DLPNO-CCSD(T)/CBS//B3LYP-D4 plus ωB97M-V/SMD solvation predicts that the cleavage of the Ga–As bond by HBr in water for the Ga(OH)2(H2O)-AsH2 cluster model of GaAs (microsolvated by 3 additional H2O, c(preassociated etchant) = 1 mol/L, entering ligand first adds to the metal center) (remark: this method missed its lab check; the change with temperature is unreliable; the metal has fewer neighbors than in many solids, so may react far more easily than its film; the metal may hold too few waters; ωB97M-V's barriers on metals are below measured ones) has a log10 of the Eyring rate per bond in s⁻¹ (80 °C, 1 mol/L of preassociated etchant) of 0.1.

LC-ωPBE-D3(BJ)/SMD//B3LYP-D4 gives the aqueous cleavage of the Si-N bond of Si(OSi(OH)3)(OH)2-NHSiH3 (a cluster model of nitride with silica on it) by F⁻ (explicit solvation by 3 further H2O, 1 mol dm⁻³ etchant, by an associative mechanism) (remark: this method missed its lab check; the change with temperature is unreliable; ωB97M-V's Si-N barriers are far below those from measured etch rates) a log10 of the Eyring rate per bond in s⁻¹ (80 °C, 1 mol/L of etchant) of 1.7.

DLPNO-CCSD(T)/CBS//B3LYP-D4 plus ωB97M-V/SMD solvation gives Ge–O scission in GeH3-OH(aq) by HF + H3O⁺ (reactants plus 3 explicit H2O, preformed etchant complex conc. 1 M, associative mechanism) (remark: this method missed its lab check; the change with temperature is unreliable; rough, as its top isn't a saddle) a log10 of the Eyring rate per bond in s⁻¹ (80 °C, 1 mol/L of preassociated etchant) of 9.4.

PBE0-D3(BJ)/SMD//B3LYP-D4 gives the aqueous cleavage of the Si-O bond of Si(OSiH3)(OH)2-OSiH3 (a cluster model of SiO2) by water (helped by acetic acid) (explicit solvation by 3 further H2O, 1 mol dm⁻³ etchant, by an associative mechanism) (remark: this method missed its lab check; the change with temperature is unreliable) a log10 of the Eyring rate per bond in s⁻¹ (80 °C, 1 mol/L of etchant) of -0.1.

ωB97M-V/C-PCM//B3LYP-D4 predicts that the aqueous cleavage of the Si-O bond of Si(CH2SiH3)(OH)2-OSiH3 (a cluster model of a low-k film or a silane's monolayer) by HF2⁻ (explicit solvation by 3 further H2O, 1 mol dm⁻³ etchant, by an associative mechanism) (remark: this method missed its lab check; the change with temperature is unreliable; a lower path may exist) has a log10 of the Eyring rate per bond in s⁻¹ (80 °C, 1 mol/L of etchant) of -1.7.

ωB97M-V/C-PCM//B3LYP-D4 predicts that the aqueous-phase reaction of F⁻ with Si(GeH3)(SiH3)(OH)-H (SiGe cluster model) that breaks the Si-H bond (explicit solvation by 3 further H2O, 1 mol dm⁻³ etchant, by an associative mechanism) (remark: this method missed its lab check; the change with temperature is unreliable) has a log10 of the Eyring rate per bond in s⁻¹ (80 °C, 1 mol/L of etchant) of 0.1.

r2SCAN-D4/SMD//B3LYP-D4 predicts that Si–Si bond scission by OH⁻ in water for the silicon model cluster SiH2(OH)–SiH2F (explicit solvation by 3 further H2O, 1 mol dm⁻³ etchant, by an associative mechanism) (remark: this method missed its lab check; the change with temperature is unreliable) has a log10 of the Eyring rate per bond in s⁻¹ (80 °C, 1 mol/L of etchant) of 5.9.

r2SCAN-D4/SMD//B3LYP-D4 gives Si–Sn oxidation by HO2⁻(aq) in SiGeSn modeled as the Si(OH)3-SnH3 cluster (extra explicit H2O: 3, etchant: 1 mol/L, reaction type: multistep oxidation) (remark: this method missed its lab check; the change with temperature is unreliable) a log10 of the Eyring rate per bond in s⁻¹ (80 °C, 1 mol/L of etchant) of 7.0.